Calculations on Rb₂HfAs₂S₆ in P3̄, no. 147 with r2SCAN+rVV10 shifted to the HSE06 gap yield a n∞ of 2.42, an electronic dielectric constant of 5.85, a refractive index at a wavelength of 589 nm of 2.67, an optical birefringence (λ → ∞) of 0.355, an optical anisotropy Δn (589 nm) of 0.548 and an optical absorption edge at 1 μm⁻¹ (direct transitions only) of 2.72 eV.
With r2SCAN+rVV10 shifted to the HSE06 gap, we obtain for C₁₀H₄N₂S₄ in P2₁/c, no. 14 a n∞ of 2.05, an electronic dielectric constant of 4.19, a refractive index at a wavelength of 589 nm of 2.20, an optical birefringence (λ → ∞) of 0.512, an optical anisotropy Δn (589 nm) of 0.670 and an Abbe's number of 6.3.
Calculations on Mn4(P4O13)(PO4)(P2O7) in P-1 with r2SCAN+U shifted to the HSE06 gap yield a n∞ of 1.83, an electronic dielectric constant of 3.34, a refractive index at a wavelength of 589 nm of 1.97, an optical birefringence (λ → ∞) of 0.103, an optical anisotropy Δn (589 nm) of 0.183 and an optical absorption edge at 1 μm⁻¹ (direct transitions only) of 2.20 eV.
With r2SCAN shifted to the HSE06 gap with spin–orbit coupling, we obtain for Bi₃BS₆ in Cmc2₁, no. 36 a n∞ of 3.57, an electronic dielectric constant of 12.7, a refractive index at a wavelength of 589 nm of 4.71, an optical birefringence (λ → ∞) of 0.184, an optical anisotropy Δn (589 nm) of 0.398 and an optical absorption edge at 1 μm⁻¹ (direct transitions only) of 1.56 eV.
With r2SCAN shifted to the HSE06 gap, we obtain for K₆H₃ClF₂ in C2/m, no. 12 a n∞ of 1.52, an electronic dielectric constant of 2.30, a refractive index at a wavelength of 589 nm of 1.54, an optical birefringence (λ → ∞) of 0.007, an optical anisotropy Δn (589 nm) of 0.009 and an Abbe's number of 29.
Calculations on CsAlSbH in R3m, no. 160 with r2SCAN+rVV10 shifted to the HSE06 gap yield a n∞ of 2.53, an electronic dielectric constant of 6.38, a refractive index at a wavelength of 589 nm of 2.86, an optical birefringence (λ → ∞) of 0.360, an optical anisotropy Δn (589 nm) of 0.577 and an optical absorption edge at 1 μm⁻¹ (direct transitions only) of 2.49 eV.
With r2SCAN shifted to the HSE06 gap, we obtain for BaLuHO₂ in P3₂21, no. 154 a n∞ of 1.98, an electronic dielectric constant of 3.92, a refractive index at a wavelength of 589 nm of 2.02, an optical birefringence (λ → ∞) of 0.045, an optical anisotropy Δn (589 nm) of 0.051 and an Abbe's number of 33.
With r2SCAN shifted to the HSE06 gap, we obtain for Ac₂Cu₂O₅ in C2/m, no. 12 a n∞ of 2.32, an electronic dielectric constant of 5.38, a refractive index at a wavelength of 589 nm of 2.57, an optical birefringence (λ → ∞) of 0.860, an optical anisotropy Δn (589 nm) of 1.314 and an optical absorption edge at 1 μm⁻¹ (direct transitions only) of 3.10 eV.